Simulation summary

| Crystal | Space group | Case | observed | Theory | Remark | Result |
|---|---|---|---|---|---|---|
| LaIr5 | P6/mmm | - | - | DFT-PBE | - | N(E) within ~0.2 eV of EF 1.238 states/eV per atom |
| orthorhombic Ta2NbSi6 | C222 | - | - | MACE-MPA-0 (machine-learned potential) | - | wavenumber of the lowest-lying optical phonon at the Brillouin zone centre (negative if imaginary) 123.8 cm⁻¹ |
| cubic MnPt3 | Pm-3m | at the lattice parameters of MnCo3 | - | SevenNet-0 (machine-learned potential) | - | K0 316 GPa |
| HfO2 | P42/nmc | +2% biaxial strain in the (110) plane | unstrained HfO2 (phase not stated): smallest direct gap 5.9 eV | DFT-PBEsol | - | calculated smallest valence-to-conduction band gap at the same k-point 4.545 eV |
| monoclinic ordered Ge0.125Si0.875 | Pm | shear strain of +4.5% between the [010] and [100] directions | - | Tersoff (force field) | - | E_strain 5.988 meV/atom; shear stress σs 2.089 GPa |
| BaAl2TiO6 | I-42m | - | - | PBEsol+U | - | calculated band-gap energy 1.70 eV |
| orthorhombic Sr2Ca2As2O | Imm2 | - | - | DFT-PBEsol | - | wavenumber of the lowest-lying optical phonon at the Brillouin zone centre (negative if imaginary) 69.44 cm⁻¹ |
| hexagonal ZnSiN2 | P-6m2 | - | - | DFT-PBE | without LO-TO splitting | highest phonon wavenumber at q = 0 (without LO–TO splitting) 703 cm⁻¹ |
| monoclinic PtPd2NiSi4 | Pm | - | - | PET-OMat-S (machine-learned potential) | - | wavenumber of the lowest-lying optical phonon at the Brillouin zone centre (negative if imaginary) 74.55 cm⁻¹ |
| rhombohedral Lu3InGaN5 | R3m | - | - | DFT (LDA) | - | V/N 11.9 A^3/atom |
| tetragonal RuCoAl2 | P4/mmm | shear strain of +4.5% between the [110] and [001] directions | - | DFT (r2SCAN) | - | N(E) within ~0.2 eV of EF 0.475 states/eV per atom; average Fermi velocity 4.585 10⁵ m/s; E_strain 10.69 meV/atom; shear stress σs 6.189 GPa |
| rhombohedral HfSiO4 | R-3m | - | HfSiO4 (hafnon (zircon structure), I41/amd): formation enthalpy -2050.6 kJ/mol (298 K, drop solution calorimetry) | vdW-DF | doubtful: it includes the strain energy of another functional's geometry | formation enthalpy -2.49 eV atom⁻¹ |